FeCoPt2 (Cm, no. 8) by PBEsol (remark: without LO-TO splitting) => highest phonon wavenumber at q = 0 (without LO–TO splitting) 242 cm⁻¹
BaMgBiH (P4/nmm, no. 129) by PBEsol (remark: without LO-TO splitting) => highest phonon wavenumber at q = 0 (without LO–TO splitting) 739 cm⁻¹